When Y3AlO6 (Cmc21) (temperature: 900, bands: hse06, doping: 21) is calculated with Boltzmann transport at a constant relaxation time (r2SCAN's bands fitted to HSE06's, with spin-orbit coupling), the thermoelectric power for 10²¹ electrons/cm³ at 900 K assuming a constant relaxation time is -133 μV/K, the conductivity effective mass m*c at 900 K for an electron concentration of 10²¹ cm⁻³ is 2.40 mₑ, the Nv*K* at 900 K for an electron density of 10²¹ cm⁻³ is 0.6, the power factor S²σ at optimal electron doping at 900 K for a relaxation time of 10 fs is 21.0 μW/(cm K²), the doping-optimised n-type power factor along the most favourable axis at 900 K for a 10 fs scattering time is 43.5 μW/(cm K²) and the n-type PF_best/PF_worst at 900 K and the optimal doping for the best axis is 8.5.